Simulation summary

Calculations on a Ga atom (bonded to 4 O; to 5 O without the defect; 2.49 Å from the defect) at an O vacancy holding two H (charge +2; as one H on metal and a hydroxyl; the missing O was bonded to 2 Ga and 1 Zn; nearest metals Ga at 2.0 Å, Zn at 2.1 Å, Ga at 2.5 Å, Ga at 3.1 Å and In at 3.4 Å) in am-InGaZnO₄ with r2SCAN meta-GGA (remark: not checked against measurements; a learned potential made the glass; without the cell's charged background, about 0.2 eV higher per unit of positive charge; with the core hole its sign may differ) yield an initial-state chemical shift of the Ga 1s binding energy from its mean in the defect-free film of 0.54 eV and a Ga 1s BE shift (initial state only, same atom, defective minus pristine) of 0.38 eV.
Calculations on a Ga atom (bonded to 4 O; 2.77 Å from the defect) at an O vacancy holding two H (charge +2; as one H on metal and a hydroxyl; the missing O was bonded to 3 In; nearest metals In at 2.0 Å, In at 2.2 Å, In at 2.2 Å, Ga at 3.0 Å and Zn at 3.1 Å) in a-In–Ga–Zn–O with cation ratio In:Ga:Zn = 4:2:3 with r2SCAN meta-GGA (remark: not checked against measurements; a learned potential made the glass; without the cell's charged background, about 0.2 eV higher per unit of positive charge; with the core hole its sign may differ) yield an initial-state chemical shift of the Ga 1s binding energy from its mean in the defect-free film of -0.07 eV and a Ga 1s BE shift (initial state only, same atom, defective minus pristine) of 0.46 eV.
With r2SCAN meta-GGA, we obtain for a Ga atom (with a share of the trapped electrons; neighbours O at 1.86, 1.91 and 1.92 Å; nearest metal Ga at 2.40 Å; 3.16 Å from the defect) at interstitial H (charge -1; as a hydroxyl; nearest metals Zn at 2.5 Å, Ga at 2.5 Å, Ga at 2.6 Å, Ga at 2.8 Å and Ga at 3.2 Å) in a-In–Ga–Zn–O with cation ratio In:Ga:Zn = 2:3:1 (remark: not checked against measurements; a learned potential made the glass; metals trap two of the electrons, and in HSE06 such forms are almost never as stable as charge +1; without the cell's charged background, about 0.2 eV higher per unit of positive charge; with the core hole its sign may differ) an initial-state chemical shift of the Ga 1s binding energy from its mean in the defect-free film of -0.33 eV and a Ga 1s BE shift (initial state only, same atom, defective minus pristine) of -0.37 eV.
With r2SCAN meta-GGA, we obtain for a Ga atom (bonded to 4 O; 3.91 Å from the defect) at an O vacancy holding one H (charge -1; as H on metal; the missing O was bonded to 1 In and 2 Ga; nearest metals In at 1.6 Å, Ga at 1.7 Å, Ga at 2.0 Å, Zn at 3.4 Å and In at 3.8 Å) in amorphous In-Ga-Zn oxide (In:Ga:Zn = 1:2:1) (remark: not checked against measurements; a learned potential made the glass; metals trap two of the electrons, and in HSE06 such forms are almost never as stable as charge +1; without the cell's charged background, about 0.2 eV higher per unit of positive charge; with the core hole its sign may differ) an initial-state chemical shift of the Ga 1s binding energy from its mean in the defect-free film of -0.25 eV and a Ga 1s BE shift (initial state only, same atom, defective minus pristine) of -0.12 eV.